Simulation summary

When a pair of neutral Se and Mo atoms in vacuum (head-on approach along the lowest potential curve found, at the stated c.m. energy) is calculated with scalar-relativistic MP2 (remark: not checked against measurements), the distance of closest approach (at 1 eV) is 1.783 Å, the distance of closest approach (at 3 eV) is 1.714 Å, the distance of closest approach (at 10 eV) is 1.573 Å, the distance of closest approach (at 30 eV) is 1.382 Å, the distance of closest approach (at 300 eV) is 0.870 Å and the distance of closest approach (at 1000 eV) is 0.626 Å.
We ran scalar-relativistic r2SCAN on the Mo + Mo system (two neutral atoms in free space) (head-on approach along the lowest potential curve found, at the stated c.m. energy) (remark: not checked against measurements) and found that its distance of closest approach (at 1 eV) is 1.644 Å, its distance of closest approach (at 3 eV) is 1.587 Å, its distance of closest approach (at 10 eV) is 1.474 Å, its distance of closest approach (at 30 eV) is 1.320 Å, its distance of closest approach (at 100 eV) is 1.108 Å and its distance of closest approach (at 300 eV) is 0.902 Å.
We ran scalar-relativistic LDA on a pair of neutral In and Xe atoms in vacuum (head-on approach along the lowest potential curve found, at the stated c.m. energy) (remark: not checked against measurements) and found that its distance of closest approach (at 1000 eV) is 0.736 Å and its distance of closest approach (at 3000 eV) is 0.530 Å.
We ran scalar-relativistic r2SCAN on a pair of neutral N and Ca atoms in vacuum (head-on approach along the lowest potential curve found, at the stated c.m. energy) (remark: not checked against measurements; the basis may hold a barely bound electron too tightly) and found that its distance of closest approach (at 300 eV) is 0.544 Å.
When a pair of neutral Na and Y atoms in vacuum (head-on approach along the lowest potential curve found, at the stated c.m. energy) is calculated with scalar-relativistic MP2 (remark: not checked against measurements), the distance of closest approach (at 1 eV) is 2.555 Å, the distance of closest approach (at 3 eV) is 2.034 Å, the distance of closest approach (at 10 eV) is 1.614 Å, the distance of closest approach (at 30 eV) is 1.291 Å, the distance of closest approach (at 100 eV) is 0.951 Å and the distance of closest approach (at 300 eV) is 0.700 Å.
We ran scalar-relativistic CCSD(T) on a pair of neutral Nb and Rh atoms in vacuum (head-on approach along the lowest potential curve found, at the stated c.m. energy) (remark: not checked against measurements; less sure, as one determinant describes the pair poorly) and found that its distance of closest approach (at 1 eV) is 1.640 Å and its distance of closest approach (at 3 eV) is 1.595 Å.
We ran scalar-relativistic CCSD(T) on a pair of neutral Ag and Te atoms in vacuum (head-on approach along the lowest potential curve found, at the stated c.m. energy) (remark: not checked against measurements) and found that its distance of closest approach (at 1 eV) is 2.001 Å, its distance of closest approach (at 3 eV) is 1.901 Å, its distance of closest approach (at 10 eV) is 1.715 Å, its distance of closest approach (at 30 eV) is 1.493 Å, its distance of closest approach (at 100 eV) is 1.228 Å and its distance of closest approach (at 300 eV) is 0.985 Å.
When a pair of neutral B and Ti atoms in vacuum (head-on approach along the lowest potential curve found, at the stated c.m. energy) is calculated with scalar-relativistic CCSD(T) (remark: not checked against measurements), the distance of closest approach (at 3000 eV) is 0.1825 Å.
We ran scalar-relativistic PBE0 on a pair of neutral B and Cr atoms in vacuum (head-on approach along the lowest potential curve found, at the stated c.m. energy) (remark: not checked against measurements) and found that its distance of closest approach (at 1000 eV) is 0.310 Å and its distance of closest approach (at 3000 eV) is 0.1877 Å.
We ran scalar-relativistic r2SCAN on a pair of neutral P and Rh atoms in vacuum (head-on approach along the lowest potential curve found, at the stated c.m. energy) (remark: not checked against measurements) and found that its distance of closest approach (at 1000 eV) is 0.538 Å and its distance of closest approach (at 3000 eV) is 0.3669 Å.
We ran scalar-relativistic ωB97M-V on an isolated pair of neutral Li and Na atoms (lowest electronic state found, head-on collision, by centre-of-mass energy) (remark: not checked against measurements) and found that its distance of closest approach (at 1 eV) is 1.705 Å, its distance of closest approach (at 3 eV) is 1.388 Å, its distance of closest approach (at 10 eV) is 1.039 Å, its distance of closest approach (at 30 eV) is 0.792 Å, its distance of closest approach (at 100 eV) is 0.551 Å and its distance of closest approach (at 300 eV) is 0.3319 Å.
When a pair of neutral Ag and Pb atoms in vacuum (head-on approach along the lowest potential curve found, at the stated c.m. energy) is calculated with scalar-relativistic MP2 (remark: not checked against measurements; lacks spin-orbit coupling, which matters here), the distance of closest approach (at 1 eV) is 2.066 Å, the distance of closest approach (at 3 eV) is 1.959 Å, the distance of closest approach (at 10 eV) is 1.769 Å, the distance of closest approach (at 30 eV) is 1.546 Å and the distance of closest approach (at 100 eV) is 1.277 Å.
When a pair of neutral Nb and La atoms in vacuum (head-on approach along the lowest potential curve found, at the stated c.m. energy) is calculated with scalar-relativistic CCSD(T) (remark: not checked against measurements), the distance of closest approach (at 10 eV) is 1.678 Å, the distance of closest approach (at 30 eV) is 1.489 Å, the distance of closest approach (at 100 eV) is 1.228 Å, the distance of closest approach (at 300 eV) is 0.971 Å, the distance of closest approach (at 1000 eV) is 0.710 Å and the distance of closest approach (at 3000 eV) is 0.511 Å.
When a pair of neutral Ag and Tl atoms in vacuum (head-on approach along the lowest potential curve found, at the stated c.m. energy) is calculated with scalar-relativistic PBE0 (remark: not checked against measurements; lacks spin-orbit coupling, which matters here), the distance of closest approach (at 1 eV) is 2.101 Å, the distance of closest approach (at 3 eV) is 1.988 Å, the distance of closest approach (at 10 eV) is 1.786 Å, the distance of closest approach (at 30 eV) is 1.555 Å and the distance of closest approach (at 100 eV) is 1.275 Å.
When a pair of neutral Ca and Y atoms in vacuum (head-on approach along the lowest potential curve found, at the stated c.m. energy) is calculated with scalar-relativistic r2SCAN (remark: not checked against measurements), the distance of closest approach (at 1000 eV) is 0.560 Å and the distance of closest approach (at 3000 eV) is 0.3841 Å.
We ran scalar-relativistic MP2 on a pair of neutral Ca and In atoms in vacuum (head-on approach along the lowest potential curve found, at the stated c.m. energy) (remark: not checked against measurements) and found that its distance of closest approach (at 1 eV) is 2.412 Å, its distance of closest approach (at 3 eV) is 2.123 Å, its distance of closest approach (at 10 eV) is 1.769 Å, its distance of closest approach (at 30 eV) is 1.442 Å, its distance of closest approach (at 100 eV) is 1.109 Å and its distance of closest approach (at 300 eV) is 0.836 Å.